Calculated properties

[DFT-r2SCAN] intermetallic HfIrSn (space group F4̄3m): calculated band gap = 0.00 eV
[rVV10] CrMn₃Te₈ (chromium manganese telluride) (space group R3̄m): calculated band gap = 0.00 eV
[vdW-DF] intermetallic Au₆Zn₈Sn (space group R3̄), point defect Ga_Zn (6-fold site), 1-in-16 replacement (remark: doubtful): density of states within about 0.4 eV of the Fermi level = 0.236 states/eV per atom
[v2-sregTM] intermetallic Ag₃In(100) (space group I4/mmm), 4.2-Å-thick slab (remark: doubtful): density of states within about 0.2 eV of the Fermi level = 0.312 states/eV per atom
[DFT (LDA)] Al₃PAs₂(100) (space group C2), 11.9-Å-thick slab: calculated band gap = 1.00 eV
[WC] intermetallic HfPd₉Sn₂ (space group P4/mmm), point defect Zn_Sn, 1-in-4 replacement (remark: doubtful: it includes the strain energy of another functional's geometry): substitution energy = 0.45 eV
[DFT-HSE06] TlNbOBr₄ (space group C2), two-dimensional (2D) nanosheet, 2-layer: ionization potential = 7.14 eV
[DFT-r2SCAN] Cu3In (space group I4/mmm), (100) surface, 5.7 Å film: work function = 4.37 eV
[vdW-DF-C09] Pt₄InP (platinum indium phosphide) (space group P4/mmm), point defect Pt_In×, 24-atom supercell, referenced to the pure elements (remark: doubtful: it includes the strain energy of another functional's geometry): formation energy = 1.87 eV
[DFT-r2SCAN] intermetallic Rh₂Co₅(112̄0) (space group R3̄m), 5.1-Å-thick slab: work function = 4.34 eV
[PET-OMat-S (machine-learned potential)] intermetallic Co₃Ni₂Cu₅ (space group P3m1): formation energy = 0.04 eV/atom
[DFT-r2SCAN] NbIr (space group P4/mmm), Hf substituting for Nb, 1 in 16: substitution energy = -0.59 eV